Computed values

compound	space group	system	method	remark	copper-63 quadrupolar coupling constant [MHz]
monoclinic HfO₂	P2₁/c	La dopant on a Hf site paired with a Cu interstitial, charge -1, spin 1/2, about C1 symmetry, nucleus: Cu with 3 O at 1.94 to 2.23 Å and 4 Hf at 2.59 to 2.77 Å, part of the defect and with the most spin	PBEsol on HSE06 geometries	not checked against measurements; this charge is never the stable one	-40.3
OZn	-	Cu dopant on a Zn site paired with a Na dopant on a Zn site, charge 0, spin 1, about Cs symmetry, nucleus: Cu with 4 O at 1.84 to 1.93 Å, part of the defect and with the most spin	PBEsol on HSE06 geometries	not checked against measurements	36.2